Within LDA, Zn6HfO8 (Fm-3m, cubic) is found to have a computed minimum direct energy gap of 1.171 eV.
ZrZnInAl (Pmmm, orthorhombic) was studied in MS-B86bl, where its N(E) within ~0.2 eV of EF equals 0.260 states/eV per atom and its ⟨vF⟩ equals 8.158 10⁵ m/s.